{"formula": "RhAuAg4", "sg": "Pmmm", "xc": "PBEsol+DMFT", "largest long-lived d-shell local moment in the paramagnetic state [μB]": 0.287, "largest instantaneous d-shell moment m_inst [μB]": 1.190, "mass enhancement m*/m": 1.344}
{"formula": "CoN", "sg": "F-43m", "case": "-3% uniaxial strain along [110]", "xc": "PBEsol+DMFT", "largest long-lived d-shell local moment in the paramagnetic state [μB]": 0.280, "largest instantaneous d-shell moment m_inst [μB]": 1.640, "mass enhancement m*/m": 1.456}
{"formula": "intermetallic CoNi2Cu", "sg": "P4/mmm", "xc": "PBEsol+DMFT", "largest long-lived d-shell local moment in the paramagnetic state [μB]": 1.123, "largest instantaneous d-shell moment m_inst [μB]": 1.695, "mass enhancement m*/m": 2.512}
{"formula": "intermetallic CoMn3Ni4", "sg": "P4/mmm", "case": "+1.6% axial strain in the [110] direction", "xc": "PBEsol+DMFT", "remark": "not the ground state", "largest long-lived d-shell local moment in the paramagnetic state [μB]": 2.384, "largest instantaneous d-shell moment m_inst [μB]": 2.915}
{"formula": "B4Ca2Co4NO", "sg": "Cmmm", "case": "+1.2% axial strain in the [100] direction", "xc": "PBEsol+DMFT", "largest long-lived d-shell local moment in the paramagnetic state [μB]": 0.188, "largest instantaneous d-shell moment m_inst [μB]": 1.407, "mass enhancement m*/m": 1.454}
{"formula": "titanium gallium arsenide TiGaAs", "sg": "P4/nmm", "xc": "PBEsol+DMFT", "largest long-lived d-shell local moment in the paramagnetic state [μB]": 0.178, "largest instantaneous d-shell moment m_inst [μB]": 1.621, "mass enhancement m*/m": 1.157}
{"formula": "intermetallic Re2NiSn3", "sg": "Cmmm", "xc": "PBEsol+DMFT", "largest long-lived d-shell local moment in the paramagnetic state [μB]": 0.057, "largest instantaneous d-shell moment m_inst [μB]": 0.983, "mass enhancement m*/m": 1.060}
{"formula": "thallium cobalt chloride TlCoCl3", "sg": "P63/mmc", "xc": "PBEsol+DMFT", "largest long-lived d-shell local moment in the paramagnetic state [μB]": 2.839, "largest instantaneous d-shell moment m_inst [μB]": 2.869}
{"formula": "intermetallic Ti3RuAg4", "sg": "P4/mmm", "xc": "PBEsol+DMFT", "largest long-lived d-shell local moment in the paramagnetic state [μB]": 0.662, "largest instantaneous d-shell moment m_inst [μB]": 1.787, "mass enhancement m*/m": 1.427}
{"formula": "nickel telluride Ni2Te", "sg": "P63/mmc", "xc": "PBEsol+DMFT", "largest long-lived d-shell local moment in the paramagnetic state [μB]": 0.106, "largest instantaneous d-shell moment m_inst [μB]": 0.972, "mass enhancement m*/m": 1.483}
{"formula": "Co3Al", "sg": "I4/mmm", "xc": "PBEsol+DMFT", "largest long-lived d-shell local moment in the paramagnetic state [μB]": 1.492, "largest instantaneous d-shell moment m_inst [μB]": 1.822, "mass enhancement m*/m": 3.813}
{"formula": "ScZrV2As2", "sg": "I4mm", "xc": "PBEsol+DMFT", "largest long-lived d-shell local moment in the paramagnetic state [μB]": 0.199, "largest instantaneous d-shell moment m_inst [μB]": 1.843, "mass enhancement m*/m": 1.221}
{"formula": "CrWN2", "sg": "Pmm2", "xc": "PBEsol+DMFT", "largest long-lived d-shell local moment in the paramagnetic state [μB]": 0.707, "largest instantaneous d-shell moment m_inst [μB]": 2.073, "mass enhancement m*/m": 1.543}
{"formula": "quaternary Heusler CrFeCoGe", "sg": "F-43m", "xc": "PBEsol+DMFT", "largest long-lived d-shell local moment in the paramagnetic state [μB]": 2.346, "largest instantaneous d-shell moment m_inst [μB]": 2.880}
{"formula": "CoAsS", "sg": "Pmn21", "xc": "PBEsol+DMFT", "largest long-lived d-shell local moment in the paramagnetic state [μB]": 0.031, "largest instantaneous d-shell moment m_inst [μB]": 1.322}
{"formula": "intermetallic NbRh3Ga2", "sg": "P4/mmm", "xc": "PBEsol+DMFT", "largest long-lived d-shell local moment in the paramagnetic state [μB]": 0.096, "largest instantaneous d-shell moment m_inst [μB]": 1.720, "mass enhancement m*/m": 1.119}